DFT results

Hf6CoSe2 in P31m, No. 157, bromine substitutional on selenium (BrSe), 1-in-6 replacement by DFT (r2SCAN) -> ΔE_sub 2.39 eV
GaAl3P2As2 in Cmm2, No. 35, germanium substitutional on gallium (GeGa), 1-in-4 replacement by DFT (LDA) (remark: doubtful: it includes the strain energy of another functional's geometry) -> ΔE_sub 1.46 eV
NiTa2O6 in P42/mnm, Co substituting for Ni, 1 in 4 by BEEF-vdW (remark: doubtful: it includes the strain energy of another functional's geometry) -> ΔE_sub 0.52 eV
Li2MgGeTe4 in I-4, No. 82, bromine substitutional on tellurium (BrTe), 1-in-16 replacement by DFT-PBEsol -> ΔE_sub -0.78 eV
BaZn2Ga6 in P4/mmm, No. 123, aluminum substitutional on gallium (AlGa) (10-fold site), 1-in-24 replacement by hybrid DFT (HSE06) -> ΔE_sub -0.07 eV
RuAl2 in Fddd, No. 70, indium substitutional on ruthenium (InRu), 1-in-8 replacement by PET-OMat-S+D3(BJ) (machine-learned potential) -> ΔE_sub 4.50 eV
ZrPdAs in P6_3/mmc, No. 194, titanium substitutional on zirconium (TiZr) (site 1 of 2), 1-in-16 replacement by DFT (r2SCAN) -> ΔE_sub 1.13 eV
D019 WIr3, nickel substitutional on tungsten (NiW), 1-in-6 replacement by DFT-PBEsol -> ΔE_sub 1.68 eV